When ThPt2 (space group I4/mmm, #139) is calculated with r2SCAN meta-GGA, the wavelength (dip in reflectance) is 480 nm and the reflectance (dip in reflectance) is 45 %.